Computed values

- regular Al–O bond near the Al2O3/In0.5Ga0.5As(110) interface, 1.8 Å into the amorphous Al2O3 from interface 1, the upper (110) face of In0.5Ga0.5As against Al2O3, total charge 0, reaction: Al-O + H2 → Al-H + H-O: HISS + transition-state theory with a kT/h prefactor (remark: one path at one site in one model; may include a change elsewhere in the stack; not checked against measurements) log10 of the ZPE-corrected forward rate constant in s⁻¹ at 125 °C 3.4, log10 of the ZPE-corrected forward rate constant in s⁻¹ at 400 °C 7.5
- V_O near the SiO2/Si0.5Ge0.5(001) interface, Si0.5Ge0.5 strained to Si, 5.7 Å into the amorphous SiO2 from interface 1, total charge 0, reaction: Si-Si + H2 → Si-H + H-Si: RPBE + transition-state theory with a kT/h prefactor (remark: one path at one site in one model; the reactants have a lower arrangement; not checked against measurements) log10 of the ZPE-corrected forward rate constant in s⁻¹ at 125 °C -9.2, log10 of the ZPE-corrected forward rate constant in s⁻¹ at 400 °C 0.1
- unsaturated bond on a Ge atom bonded to three other Ge atoms, close to the interface of GeO2 on Ge(111), 1.0 Å into the Ge from interface 1, total charge 0, reaction: Ge• + H2 → Ge-H + H: LC-ωPBE + transition-state theory with a kT/h prefactor (remark: one path at one site in one model; the released atom ends up bonded, not free; may include a change elsewhere in the stack; the reactants have a lower arrangement; not checked against measurements) log10 of the ZPE-corrected forward rate constant in s⁻¹ at 125 °C -3.1, log10 of the ZPE-corrected forward rate constant in s⁻¹ at 400 °C 3.7
- threefold-coordinated Si atom (O_3≡Si•) near the interface of SiO2 on Si(001) (model 2), 2.6 Å into the amorphous SiO2 from interface 1, total charge 0, reaction: Si-H + H2S → Si-SH + H2: RPBE + transition-state theory with a kT/h prefactor (remark: one path at one site in one model; not checked against measurements) log10 of the ZPE-corrected forward rate constant in s⁻¹ at 125 °C -18.8, log10 of the ZPE-corrected forward rate constant in s⁻¹ at 400 °C -5.6, zero-point-corrected log10 of the reverse reaction rate in s⁻¹ at 125 °C -14.7, zero-point-corrected log10 of the reverse reaction rate in s⁻¹ at 400 °C -3.2
- near-interface Ge dangling bond (back bonds: 2 Ge, 1 O) in Al2O3 on Ge(001), 0.9 Å into the Ge from interface 1, the upper (001) face of Ge against Al2O3, total charge 0, reaction: Ge• + HCl → Ge-Cl + H: LC-ωPBE + transition-state theory with a kT/h prefactor (remark: one path at one site in one model; the released atom ends up bonded, not free; not checked against measurements) log10 of the ZPE-corrected forward rate constant in s⁻¹ at 125 °C 9.6, log10 of the ZPE-corrected forward rate constant in s⁻¹ at 400 °C 11.2, zero-point-corrected log10 of the reverse reaction rate in s⁻¹ at 125 °C -2.2, zero-point-corrected log10 of the reverse reaction rate in s⁻¹ at 400 °C 4.2
- near-interface Si dangling bond backed by three N, Si3N4 on the polar faces of Al0.25Ga0.75N, 1.0 Å into the amorphous Si3N4 from interface 2, the N face, (000-1), of Al0.25Ga0.75N against Si3N4, total charge 0, reaction: Si-H + NH3 → Si-NH2 + H2: r2SCAN+rVV10 + transition-state theory with a kT/h prefactor (remark: one path at one site in one model; not checked against measurements) log10 of the ZPE-corrected forward rate constant in s⁻¹ at 125 °C -9.8, log10 of the ZPE-corrected forward rate constant in s⁻¹ at 400 °C -0.3, zero-point-corrected log10 of the reverse reaction rate in s⁻¹ at 125 °C -2.0, zero-point-corrected log10 of the reverse reaction rate in s⁻¹ at 400 °C 4.3
- V_O near the SiO2/Si0.75Ge0.25(001) interface, Si0.75Ge0.25 strained to Si, 2.0 Å into the amorphous SiO2 from interface 1, total charge 0, reaction: Si-Si + HCl → Si-Cl + H-Si: r2SCAN + transition-state theory with a kT/h prefactor (remark: one path at one site in one model; may include a change elsewhere in the stack; not checked against measurements) log10 of the ZPE-corrected forward rate constant in s⁻¹ at 125 °C 2.2, log10 of the ZPE-corrected forward rate constant in s⁻¹ at 400 °C 6.8, zero-point-corrected log10 of the reverse reaction rate in s⁻¹ at 125 °C -14.3, zero-point-corrected log10 of the reverse reaction rate in s⁻¹ at 400 °C -3.0
- regular Si–O bond in the interfacial region of HfSiO4 on Si(001), 0.1 Å into the Si from interface 1, the upper (001) face of Si against HfSiO4, total charge 0, reaction: among the atoms of Si-O + H2O, a step that breaks O-H and forms Si-O and O-H: HISS + transition-state theory with a kT/h prefactor (remark: one path at one site in one model; a more direct path may be much lower; not checked against measurements) log10 of the ZPE-corrected forward rate constant in s⁻¹ at 125 °C -7.6, log10 of the ZPE-corrected forward rate constant in s⁻¹ at 400 °C 1.0, zero-point-corrected log10 of the reverse reaction rate in s⁻¹ at 125 °C 8.3, zero-point-corrected log10 of the reverse reaction rate in s⁻¹ at 400 °C 10.4
- Si₂Ge≡Ge• centre near the SiO2/relaxed Si0.25Ge0.75(001) interface, 1.4 Å into the Si0.25Ge0.75 from interface 1, total charge 0, reaction: Ge• + HCl → Ge-Cl + H: r2SCAN + transition-state theory with a kT/h prefactor (remark: one path at one site in one model; the released atom ends up bonded, not free; not checked against measurements) log10 of the ZPE-corrected forward rate constant in s⁻¹ at 125 °C 3.4, log10 of the ZPE-corrected forward rate constant in s⁻¹ at 400 °C 7.5, zero-point-corrected log10 of the reverse reaction rate in s⁻¹ at 125 °C 0.7, zero-point-corrected log10 of the reverse reaction rate in s⁻¹ at 400 °C 5.9
- ordinary O atom close to the interface between HfO2 and the underlying Si(001), 0.3 Å into the amorphous HfO2 from interface 1, the upper (001) face of Si against HfO2, total charge +1, reaction: H in a bond of the channel → H on the interface's O: HSE06 + transition-state theory with a kT/h prefactor (remark: one path at one site in one model; more than one step, with one saddle converged; not checked against measurements) log10 of the ZPE-corrected forward rate constant in s⁻¹ at 125 °C -9.1, log10 of the ZPE-corrected forward rate constant in s⁻¹ at 400 °C 0.1, zero-point-corrected log10 of the reverse reaction rate in s⁻¹ at 125 °C -0.2, zero-point-corrected log10 of the reverse reaction rate in s⁻¹ at 400 °C 5.4
- Si dangling bond back-bonded to two C and one O near the SiO2/3C-SiC(001) interface, 0.8 Å into the 3C-SiC from interface 1, total charge 0, reaction: Si• + H2O → Si-OH + H: LC-ωPBE + transition-state theory with a kT/h prefactor (remark: one path at one site in one model; the bonds that change differ from those named; a higher saddle may be missing; not checked against measurements) log10 of the ZPE-corrected forward rate constant in s⁻¹ at 125 °C -16.8, log10 of the ZPE-corrected forward rate constant in s⁻¹ at 400 °C -4.4
- N vacancy close to the GaN(0001)/HfO2 interface, 0.9 Å into the GaN from interface 2, the N face, (000-1), of GaN against HfO2, total charge +2, reaction: H in the N vacancy → the vacancy + H on a nearby anion: HISS + transition-state theory with a kT/h prefactor (remark: one path at one site in one model; not checked against measurements) log10 of the ZPE-corrected forward rate constant in s⁻¹ at 125 °C -16.6, log10 of the ZPE-corrected forward rate constant in s⁻¹ at 400 °C -4.3
- ordinary Al–O bond in the vicinity of the interface of amorphous Al2O3 on amorphous SiO2, 0.6 Å into the amorphous Al2O3 from interface 1, total charge 0, reaction: among the atoms of Al-O + HF, a step that breaks Al-O, Al-O, Al-F and O-H and forms Al-F, Al-F, O-H and O-H: RPBE + transition-state theory with a kT/h prefactor (remark: one path at one site in one model; a more direct path may be much lower; not checked against measurements) log10 of the ZPE-corrected forward rate constant in s⁻¹ at 125 °C -18.8, log10 of the ZPE-corrected forward rate constant in s⁻¹ at 400 °C -5.6, zero-point-corrected log10 of the reverse reaction rate in s⁻¹ at 125 °C -18.0, zero-point-corrected log10 of the reverse reaction rate in s⁻¹ at 400 °C -5.2